{"formula": "BCl3, 250 °C", "xc": "B3LYP-D3(BJ)", "ΔE of reaction on oxide [eV]": -0.72}
{"formula": "GeH2Cl(NHMe), 250 °C", "xc": "PySCF (B3LYP, small basis)", "ΔE of reaction on oxide [eV]": -0.29, "log₁₀(selectivity for oxide)": 2.58, "log10 of the exposure required for full coverage of the hole, in Pa·s": 3.29, "log10 of the fractional coverage θ on the less reactive surface": -2.09}
{"formula": "SiH3N(CH3)2 at a temperature of 100 °C", "xc": "B3LYP-D3(BJ)", "ΔE of reaction on oxide [eV]": -0.63}